Relaxed structures from a DFT study of the reaction AlCH3(g) + H* → AlH(CH3)* (insertion in a surface bond) at a surface Si atom on H-covered 3C-SiC(001)-2×1

They can include metastable forms and reference structures, such as a clean host or a free molecule. Learned potentials proposed many of the starting structures, and made any amorphous part.

A slab (AlC49H35Si64), relaxed in r2SCAN+rVV10 with the first 48 atoms held:
149
Lattice="12.311 0 0 0 12.311 0 0 0 25" pbc="T T F"
H 1.539 1.739 6
H 4.617 1.739 6
H 7.694 1.739 6
H 10.772 1.739 6
H 1.539 4.416 6
H 4.617 4.416 6
H 7.694 4.416 6
H 10.772 4.416 6
H 1.539 7.895 6
H 4.617 7.895 6
H 7.694 7.895 6
H 10.772 7.895 6
H 1.539 10.572 6
H 4.617 10.572 6
H 7.694 10.572 6
H 10.772 10.572 6
Si 1.539 1.21 7.393
Si 4.617 1.21 7.393
Si 7.694 1.21 7.393
Si 10.772 1.21 7.393
Si 1.539 4.946 7.393
Si 4.617 4.946 7.393
Si 7.694 4.946 7.393
Si 10.772 4.946 7.393
Si 1.539 7.365 7.393
Si 4.617 7.365 7.393
Si 7.694 7.365 7.393
Si 10.772 7.365 7.393
Si 1.539 11.101 7.393
Si 4.617 11.101 7.393
Si 7.694 11.101 7.393
Si 10.772 11.101 7.393
C 0 1.539 8.399
C 3.078 1.539 8.399
C 6.156 1.539 8.399
C 9.233 1.539 8.399
C 0 4.617 8.399
C 3.078 4.617 8.399
C 6.156 4.617 8.399
C 9.233 4.617 8.399
C 0 7.694 8.399
C 3.078 7.694 8.399
C 6.156 7.694 8.399
C 9.233 7.694 8.399
C 0 10.772 8.399
C 3.078 10.772 8.399
C 6.156 10.772 8.399
C 9.233 10.772 8.399
Si 3.09 0 9.526
Si 6.143 0 9.526
Si 9.246 0 9.526
Si 12.299 0 9.526
Si 3.089 3.077 9.455
Si 6.143 3.077 9.454
Si 9.245 3.077 9.454
Si 12.3 3.077 9.455
Si 3.09 6.157 9.527
Si 6.144 6.157 9.527
Si 9.245 6.157 9.527
Si 12.299 6.157 9.527
Si 3.09 9.233 9.458
Si 6.144 9.232 9.458
Si 9.244 9.232 9.458
Si 12.299 9.233 9.458
C 1.539 3.078 10.534
C 7.694 3.078 10.53
C 1.539 9.233 10.535
C 7.694 9.23 10.538
C 1.539 0 10.575
C 4.615 0 10.625
C 7.694 0 10.571
C 10.774 0 10.625
C 4.615 3.077 10.584
C 10.773 3.077 10.584
C 1.539 6.156 10.576
C 4.618 6.158 10.63
C 7.694 6.16 10.579
C 10.771 6.158 10.63
C 4.618 9.231 10.589
C 10.771 9.232 10.589
Si 1.539 1.551 11.623
Si 7.694 1.551 11.62
Si 1.539 4.603 11.622
Si 7.694 4.602 11.615
Si 1.539 7.708 11.624
Si 7.694 7.71 11.635
Si 1.539 10.759 11.625
Si 7.694 10.761 11.623
Si 4.617 1.55 11.715
Si 10.772 1.551 11.716
Si 4.614 4.602 11.711
Si 10.775 4.602 11.711
Si 4.619 7.708 11.724
Si 10.77 7.708 11.724
Si 4.619 10.761 11.718
Si 10.77 10.761 11.718
C 0.019 1.545 12.759
C 3.058 1.545 12.759
C 6.176 1.546 12.754
C 9.212 1.546 12.755
C 0.02 4.61 12.759
C 3.058 4.61 12.759
C 6.174 4.606 12.751
C 9.215 4.605 12.751
C 0.02 7.701 12.761
C 3.058 7.701 12.761
C 6.177 7.703 12.785
C 9.212 7.704 12.783
C 0.019 10.766 12.76
C 3.059 10.766 12.76
C 6.175 10.766 12.75
C 9.214 10.766 12.75
Si 0.348 0 13.789
Si 2.73 0 13.789
Si 0.348 3.077 13.804
Si 2.729 3.077 13.804
Si 6.504 3.075 13.802
Si 8.884 3.075 13.803
Si 6.494 6.146 13.782
Si 8.896 6.146 13.78
Si 0.348 6.155 13.788
Si 2.731 6.155 13.788
Si 0.349 9.235 13.806
Si 2.729 9.235 13.806
Si 6.513 9.25 13.834
Si 8.876 9.25 13.833
Si 6.503 12.308 13.782
Si 8.885 12.308 13.782
H 3.438 0.001 15.095
H 5.794 0.001 15.087
H 9.594 0 15.088
H 11.95 0.001 15.095
H 3.444 3.08 15.106
H 5.776 3.075 15.095
H 9.608 3.078 15.099
H 11.944 3.08 15.106
H 5.781 6.09 15.099
H 9.615 6.091 15.093
H 3.445 6.154 15.092
H 11.945 6.153 15.092
H 3.441 9.231 15.109
H 11.948 9.231 15.11
H 5.753 9.304 15.104
H 9.637 9.305 15.102
Al 7.704 6.835 16.24
H 6.935 4.37 16.861
H 8.678 4.534 17.055
C 7.726 5.06 17.164
H 7.59 5.248 18.235

A slab (AlC49H35Si64), relaxed in r2SCAN+rVV10 with the first 48 atoms held:
149
Lattice="12.311 0 0 0 12.311 0 0 0 25" pbc="T T F"
H 1.539 1.739 6
H 4.617 1.739 6
H 7.694 1.739 6
H 10.772 1.739 6
H 1.539 4.416 6
H 4.617 4.416 6
H 7.694 4.416 6
H 10.772 4.416 6
H 1.539 7.895 6
H 4.617 7.895 6
H 7.694 7.895 6
H 10.772 7.895 6
H 1.539 10.572 6
H 4.617 10.572 6
H 7.694 10.572 6
H 10.772 10.572 6
Si 1.539 1.21 7.393
Si 4.617 1.21 7.393
Si 7.694 1.21 7.393
Si 10.772 1.21 7.393
Si 1.539 4.946 7.393
Si 4.617 4.946 7.393
Si 7.694 4.946 7.393
Si 10.772 4.946 7.393
Si 1.539 7.365 7.393
Si 4.617 7.365 7.393
Si 7.694 7.365 7.393
Si 10.772 7.365 7.393
Si 1.539 11.101 7.393
Si 4.617 11.101 7.393
Si 7.694 11.101 7.393
Si 10.772 11.101 7.393
C 0 1.539 8.399
C 3.078 1.539 8.399
C 6.156 1.539 8.399
C 9.233 1.539 8.399
C 0 4.617 8.399
C 3.078 4.617 8.399
C 6.156 4.617 8.399
C 9.233 4.617 8.399
C 0 7.694 8.399
C 3.078 7.694 8.399
C 6.156 7.694 8.399
C 9.233 7.694 8.399
C 0 10.772 8.399
C 3.078 10.772 8.399
C 6.156 10.772 8.399
C 9.233 10.772 8.399
Si 3.089 0 9.526
Si 6.143 0 9.525
Si 9.246 0 9.526
Si 12.299 0 9.526
Si 3.089 3.077 9.456
Si 6.143 3.077 9.455
Si 9.245 3.077 9.455
Si 12.3 3.077 9.455
Si 3.09 6.156 9.527
Si 6.144 6.157 9.528
Si 9.246 6.157 9.527
Si 12.298 6.156 9.527
Si 3.089 9.233 9.457
Si 6.145 9.232 9.457
Si 9.245 9.233 9.457
Si 12.299 9.233 9.457
C 1.539 3.078 10.533
C 7.694 3.077 10.531
C 1.539 9.233 10.534
C 7.695 9.231 10.537
C 1.539 0 10.575
C 4.615 0.001 10.626
C 7.694 0.001 10.572
C 10.773 0 10.626
C 4.615 3.077 10.584
C 10.774 3.077 10.584
C 1.539 6.156 10.576
C 4.618 6.157 10.63
C 7.695 6.158 10.578
C 10.771 6.157 10.63
C 4.618 9.232 10.588
C 10.771 9.232 10.589
Si 1.538 1.552 11.623
Si 7.695 1.552 11.621
Si 1.538 4.603 11.623
Si 7.697 4.602 11.619
Si 1.539 7.708 11.624
Si 7.7 7.708 11.632
Si 1.538 10.759 11.623
Si 7.697 10.761 11.621
Si 4.616 1.552 11.716
Si 10.773 1.551 11.715
Si 4.615 4.603 11.714
Si 10.773 4.602 11.715
Si 4.618 7.707 11.722
Si 10.77 7.707 11.725
Si 4.615 10.761 11.715
Si 10.772 10.761 11.716
C 9.215 4.606 12.75
C 0.02 1.545 12.759
C 3.058 1.546 12.759
C 6.175 1.546 12.758
C 9.213 1.545 12.756
C 0.02 4.61 12.759
C 3.058 4.61 12.759
C 6.173 4.605 12.751
C 0.021 7.701 12.761
C 3.058 7.701 12.762
C 6.178 7.702 12.773
C 9.212 7.701 12.781
C 0.019 10.766 12.759
C 3.057 10.766 12.759
C 6.173 10.77 12.752
C 9.215 10.768 12.753
Si 0.347 0 13.789
Si 2.729 0.001 13.788
Si 6.505 0 13.785
Si 8.887 -0.001 13.784
Si 0.348 3.078 13.805
Si 2.729 3.078 13.804
Si 6.506 3.078 13.801
Si 8.888 3.078 13.799
Si 6.521 6.147 13.78
Si 8.889 6.141 13.799
Si 0.347 6.155 13.79
Si 2.729 6.154 13.789
Si 0.347 9.234 13.806
Si 2.727 9.235 13.804
Si 6.518 9.244 13.802
Si 8.886 9.247 13.82
H 3.439 0.001 15.093
H 9.595 -0.001 15.09
H 11.95 0.001 15.094
H 3.445 3.079 15.106
H 5.788 3.084 15.102
H 9.604 3.08 15.1
H 11.944 3.077 15.106
H 5.72 6.118 15.053
H 9.609 6.101 15.093
H 3.437 6.151 15.095
H 11.95 6.155 15.096
H 3.442 9.24 15.106
H 11.942 9.234 15.108
H 5.724 9.268 15.075
H 9.611 9.282 15.11
H 5.795 12.307 15.091
Al 6.768 7.595 16.569
H 4.172 7.819 16.946
C 5.026 7.423 17.505
H 4.806 6.37 17.721
H 5.059 7.946 18.467

A slab (AlC49H35Si64), relaxed in r2SCAN+rVV10 with the first 48 atoms held:
149
Lattice="12.311 0 0 0 12.311 0 0 0 25" pbc="T T F"
H 1.539 1.739 6
H 4.617 1.739 6
H 7.694 1.739 6
H 10.772 1.739 6
H 1.539 4.416 6
H 4.617 4.416 6
H 7.694 4.416 6
H 10.772 4.416 6
H 1.539 7.895 6
H 4.617 7.895 6
H 7.694 7.895 6
H 10.772 7.895 6
H 1.539 10.572 6
H 4.617 10.572 6
H 7.694 10.572 6
H 10.772 10.572 6
Si 1.539 1.21 7.393
Si 4.617 1.21 7.393
Si 7.694 1.21 7.393
Si 10.772 1.21 7.393
Si 1.539 4.946 7.393
Si 4.617 4.946 7.393
Si 7.694 4.946 7.393
Si 10.772 4.946 7.393
Si 1.539 7.365 7.393
Si 4.617 7.365 7.393
Si 7.694 7.365 7.393
Si 10.772 7.365 7.393
Si 1.539 11.101 7.393
Si 4.617 11.101 7.393
Si 7.694 11.101 7.393
Si 10.772 11.101 7.393
C 0 1.539 8.399
C 3.078 1.539 8.399
C 6.156 1.539 8.399
C 9.233 1.539 8.399
C 0 4.617 8.399
C 3.078 4.617 8.399
C 6.156 4.617 8.399
C 9.233 4.617 8.399
C 0 7.694 8.399
C 3.078 7.694 8.399
C 6.156 7.694 8.399
C 9.233 7.694 8.399
C 0 10.772 8.399
C 3.078 10.772 8.399
C 6.156 10.772 8.399
C 9.233 10.772 8.399
Si 3.089 0 9.527
Si 6.143 0 9.526
Si 9.245 0 9.527
Si 12.299 0 9.526
Si 3.089 3.078 9.457
Si 6.143 3.078 9.457
Si 9.245 3.078 9.457
Si 12.3 3.078 9.456
Si 3.09 6.155 9.527
Si 6.143 6.155 9.526
Si 9.247 6.155 9.526
Si 12.3 6.156 9.527
Si 3.089 9.233 9.456
Si 6.144 9.233 9.456
Si 9.246 9.233 9.456
Si 12.3 9.233 9.456
C 1.538 3.078 10.533
C 7.693 3.077 10.535
C 1.539 9.233 10.533
C 7.695 9.234 10.534
C 1.538 0.001 10.575
C 4.617 0 10.628
C 7.693 0 10.576
C 10.772 0 10.627
C 4.617 3.078 10.587
C 10.772 3.077 10.586
C 1.539 6.156 10.575
C 4.617 6.155 10.628
C 7.695 6.155 10.575
C 10.773 6.155 10.628
C 4.617 9.233 10.586
C 10.773 9.233 10.586
Si 1.538 1.552 11.623
Si 7.694 1.552 11.624
Si 1.539 4.604 11.623
Si 7.695 4.603 11.624
Si 1.541 7.708 11.624
Si 7.698 7.707 11.62
Si 1.538 10.759 11.623
Si 7.695 10.759 11.623
Si 4.616 1.551 11.718
Si 10.773 1.551 11.717
Si 4.615 4.604 11.718
Si 10.774 4.604 11.717
Si 4.615 7.707 11.717
Si 10.775 7.707 11.717
Si 4.614 10.76 11.717
Si 10.773 10.76 11.717
C 0.02 1.546 12.759
C 3.057 1.546 12.759
C 6.175 1.545 12.762
C 9.213 1.545 12.76
C 0.02 4.61 12.76
C 3.057 4.61 12.757
C 6.174 4.611 12.763
C 9.214 4.608 12.757
C 0.022 7.701 12.759
C 3.059 7.701 12.759
C 6.178 7.7 12.757
C 9.215 7.701 12.759
C 0.02 10.766 12.759
C 3.056 10.767 12.756
C 6.173 10.764 12.763
C 9.213 10.766 12.757
Si 0.348 0 13.789
Si 2.729 0 13.788
Si 6.505 0 13.792
Si 8.887 -0.001 13.789
Si 0.348 3.078 13.806
Si 2.729 3.078 13.805
Si 6.505 3.077 13.808
Si 8.886 3.078 13.805
Si 0.351 6.156 13.791
Si 2.732 6.155 13.792
Si 6.513 6.156 13.784
Si 8.893 6.153 13.787
Si 0.351 9.233 13.806
Si 2.731 9.236 13.806
Si 6.515 9.231 13.796
Si 8.894 9.235 13.806
H 11.949 0 15.094
H 3.448 3.078 15.104
H 5.791 3.078 15.11
H 9.602 3.079 15.106
H 11.942 3.077 15.106
H 9.606 6.145 15.088
H 3.447 6.155 15.094
H 5.799 6.188 15.101
H 11.951 6.156 15.095
H 3.45 9.237 15.106
H 5.772 9.195 15.105
H 9.614 9.243 15.101
H 11.944 9.234 15.106
H 3.441 12.309 15.092
H 5.797 12.306 15.099
H 9.595 12.308 15.094
H 8.106 7.502 16.489
Al 5.547 7.909 17.117
C 7.531 8.005 17.273
H 7.875 9.047 17.297
H 7.838 7.552 18.225
